DFT results

monoclinic ZrO2 (P21/c), fully relaxed cell by r²SCAN+rVV10 => mean Bader charge of Zr 2.68 e, mean Bader charge of O -1.34 e
m-phase ZrO2 (P21/c), uncompensated V_O site fraction 1.56%, in-plane lattice fixed to that of the (001)-oriented polar phase under -2% biaxial strain, own lowest-energy orientation, Zr32O63 supercell by r²SCAN+rVV10 => mean Bader charge of Zr 2.64 e, mean Bader charge of O -1.34 e
m-phase ZrO2 (P21/c), uncompensated V_O site fraction 4.69%, supercell of Zr32O61, σij = 0 for all components by r²SCAN+rVV10 => mean Bader charge of Zr 2.57 e, mean Bader charge of O -1.35 e
non-polar orthorhombic (Pbcn) HfO2 with Zr on 25% of the cation sites, stress-free, one quasi-random Hf24Zr8O64 cell by r²SCAN+rVV10 => mean Bader charge of Zr 2.71 e, mean Bader charge of Hf 2.74 e, mean Bader charge of O -1.37 e
tetragonal ZrO2 (P42/nmc) whose O sites are 1.56% vacant, uncompensated, supercell of Zr32O63, σij = 0 for all components by r²SCAN+rVV10 => mean Bader charge of Zr 2.66 e, mean Bader charge of O -1.35 e
tetragonal P42/nmc HfO2 with Zr substituting 50% of the cations, 0 GPa, Hf16Zr16O64 quasirandom supercell, single configuration by r²SCAN+rVV10 => mean Bader charge of Zr 2.70 e, mean Bader charge of Hf 2.74 e, mean Bader charge of O -1.36 e
tetragonal ZrO2 (P42/nmc) whose O sites are 3.12% vacant, uncompensated, in-plane lattice fixed to that of the (111)-oriented polar phase under 0% biaxial strain, own lowest-energy orientation, Zr32O62 supercell by r²SCAN+rVV10 => mean Bader charge of Zr 2.62 e, mean Bader charge of O -1.35 e
zirconium disilicide (ZrSi2) (Cmcm) by r²SCAN => mean Bader charge of Zr 1.41 e, mean Bader charge of Si -0.71 e
monoclinic (P21/c) ZrO2 with S on 6.25% of the anion sites, supercell of Zr32O60S4, σij = 0 for all components by r²SCAN+rVV10 => mean Bader charge of Zr 2.65 e, mean Bader charge of O -1.34 e, mean Bader charge of S -1.14 e
polar orthorhombic (Pca21) HfO2 with Zr on 75% of the cation sites, with the dopants filling adjacent cation planes in turn, normal to the polar phase's c axis, stress-free, Zr24Hf8O64 cell by r²SCAN+rVV10 => mean Bader charge of Zr 2.69 e, mean Bader charge of Hf 2.73 e, mean Bader charge of O -1.35 e
non-polar orthorhombic (Pbcn) HfO2 with Zr on 25% of the cation sites, with the dopants filling adjacent cation planes in turn, normal to the polar phase's b axis, stress-free, Hf24Zr8O64 cell by r²SCAN+rVV10 => mean Bader charge of Zr 2.71 e, mean Bader charge of Hf 2.74 e, mean Bader charge of O -1.37 e
cation-deficient rocksalt GaN with 12.5% Zr and 4.17% compensating vacancies on the cation sublattice, 0 GPa, Ga40Zr6N48 quasirandom supercell, single configuration by r²SCAN+rVV10 => mean Bader charge of Zr 2.40 e, mean Bader charge of Ga 1.73 e, mean Bader charge of N -1.74 e